First-principles data

Q: What does optB88-vdW//r2SCAN+rVV10 give for the reaction O-H* + AlEt3 → O-AlEt2* + C2H6 (AlEt3 = triethylaluminium) on methylated amorphous SiO2 (a model of SiOCH), with 2.8 Si-CH3 and 1.4 OH per nm² (1.45 nm² cell) (remark: r2SCAN+rVV10 missed its lab check on barriers; one patch of a glass that a learned potential made; the slab may have a lower form)?
A: The activation barrier relative to the adsorbed state is 0.29 eV and the ETS − E(separated reactants) is -0.91 eV.

Task: estimate the RPBE//r2SCAN+rVV10 result for the reaction Al(CH3)3(g) → Al(CH3)2* + CH3* (dissociative adsorption) at two bonded surface atoms (bare Si and bare Si) on otherwise H-terminated Si(110) (A = 1.25 nm² per surface cell) (remark: r2SCAN+rVV10 missed its lab check on barriers; a barrierless path may exist; the saddle may be that of another motion).
Answer: Ea from the adsorbed state 0.05 eV, saddle-point energy relative to the separated reactants 0.02 eV and reverse barrier height Eb,rev 1.64 eV

Q: What does r2SCAN+rVV10 give for the etch step *Al + *OH + HCl(g) → *Al-Cl + H2O(g) (HCl turning OH into H2O) on OH-covered amorphous Al2O3 (7.2 nm⁻²) (surface area of 1.11 nm² per cell) (remark: not checked against measurements; a higher saddle may lie on the way; one patch of a glass that a learned potential made; the saddle covers only a later part of the step; the surface is metastable, as it has a lower form)?
A: The Ea from the initial state of the path is 0.30 eV, the transition-state energy vs. reactants at infinite separation is -0.53 eV and the effective barrier including desorption, defined as the largest rise from any state to a later state is 0.39 eV.

Task: estimate the ωB97M-V//r2SCAN+rVV10 result for the reaction N-H* + Si2H6 → N-SiH2(SiH3)* + H2 on amorphous Si3N4 film surface with NH2 and NH site densities of 4.3 and 4.3 nm⁻², respectively (A = 1.16 nm² per cell) (remark: r2SCAN+rVV10 missed its lab check on barriers; a lower path may exist; its edge-sharing tetrahedra may be unusually reactive; one patch of a glass that a learned potential made; the slab has a lower form).
Answer: activation barrier relative to the adsorbed state 1.59 eV and ETS − E(separated reactants) 1.01 eV

Task: estimate the rev-vdW-DF2//r2SCAN+rVV10 result for the reaction Mo(CO)5* + H2 → Mo(CO)4(H2)* + CO on Cu2O(100) with 5.6 bridging OH per nm² (a model of copper's native oxide), carrying the product of Mo(CO)6 → Mo(CO)5* + CO (1.43 nm² cell) (remark: not checked against measurements; a lower path may exist; the ligand could probably leave far faster unaided).
Answer: activation barrier relative to the adsorbed state 1.23 eV and ETS − E(separated reactants) 1.15 eV

Q: What does HSE06-D3(BJ)//r2SCAN+rVV10 give for the reaction GeH4(g) → GeH3* + H* (dissociative adsorption) at the two atoms of one dimer (bare Si and bare Si) on clean Si(001)-2×1, with one Sb atom just under the site (2.36 nm² cell) (remark: r2SCAN+rVV10 missed its lab check on barriers; a barrierless path may exist; its electronic state is in doubt)?
A: The Ea from the adsorbed state is 0.41 eV, the saddle-point energy relative to the separated reactants is -0.18 eV and the reverse barrier height Eb,rev is 2.14 eV.

Task: estimate the r2SCAN+rVV10 result for the reaction AsH2C(CH3)3(g) → AsHC(CH3)3* + H* (dissociative adsorption; AsHC(CH3)3 goes to the Si atom and H to the Ge atom) at the two atoms of one dimer (bare Si and bare Ge) on bare silicon (001) wafer surface, 2×1 reconstructed (A = 2.36 nm² per surface cell) (remark: this method missed its lab check on barriers).
Answer: Ea from the adsorbed state 0.70 eV, saddle-point energy relative to the separated reactants -0.87 eV and reverse barrier height Eb,rev 1.31 eV

Task: estimate the ωB97M-V//r2SCAN+rVV10 with a CCSD(T) cluster correction result for the reaction PH2* → PH* + H* (decomposition of an adsorbed fragment; the group's H moves to a surface Si atom that is two bonds from its site) at two neighbouring top atoms (Si-PH2 and bare Si) on otherwise H-covered 4H-SiC(0001) (0.98 nm² cell) (remark: r2SCAN+rVV10 missed its lab check on barriers).
Answer: activation energy 0.53 eV and reverse barrier height Eb,rev 0.94 eV

Q: What does ωB97M-V//r2SCAN+rVV10 give for the ligand transfer F* + NbCl5 → Cl* + NbFCl4, which hands Cl to a top Hf atom (originally bonded to 5 F and 3 O) on fluorine-terminated m-HfO2(-111) with a F surface density of 18.3 nm⁻² (surface area of 1.31 nm² per cell) (remark: r2SCAN+rVV10 missed its lab check on barriers; a higher saddle may lie on the way; the starting site has a lower form; the surface is metastable, as it has a lower form)?
A: The Ea from the adsorbed state is 0.72 eV, the transition-state energy vs. reactants at infinite separation is -0.27 eV and the reverse activation energy from the adsorbed products is 0.74 eV.

Task: estimate the r2SCAN+rVV10 result for the reaction BH3 → BH2* + H* (dissociative adsorption) on bare TiN(100) (1.16 nm² cell) (remark: this method missed its lab check on barriers).
Answer: Ea from the adsorbed state 1.56 eV, saddle-point energy relative to the separated reactants -0.97 eV and reverse barrier height Eb,rev 0.41 eV

Task: estimate the HSE06-D3(BJ)//r2SCAN+rVV10 with a ωB97M-V cluster correction result for the etch step (*Ge)(*GeH)2GeH + HF(g) + H2O(g) → (*Ge)(*GeH)GeHF + *GeH2 + H2O(g) (HF breaking the Ge-Ge chain bond, with H2O as the proton's relay) on (110) surface of germanium with every outermost atom terminated by a single hydrogen atom (simulation cell of 1.36 nm²) (remark: r2SCAN+rVV10 missed its lab check on barriers; a lower path may exist).
Answer: Ea (from the adsorbed state) 2.34 eV, relative TS energy (separated reactants = 0) 1.70 eV and reverse activation energy relative to the adsorbed products 1.46 eV

Q: What does HSE06-D3(BJ)//r2SCAN+rVV10 give for the reaction HfCpCl3 → Hf(C5H5)Cl2* + Cl* (HfCpCl3 = trichloro(cyclopentadienyl)hafnium) on a-WO3 surface (4.1 OH nm⁻²) representing the native oxide of tungsten (A = 1.46 nm² per cell) (remark: r2SCAN+rVV10 missed its lab check on barriers; one patch of a glass that a learned potential made)?
A: The activation barrier relative to the adsorbed state is 1.30 eV and the ETS − E(separated reactants) is -0.04 eV.